* (401) Ni surface in Fm-3m, stepped surface with (100) terraces, unreconstructed: LDA on rescaled PBEsol geometries (remark: not checked against measurements) work function 5.06 eV; vs experiment: Ni (Fm-3m): work function = 5.22 eV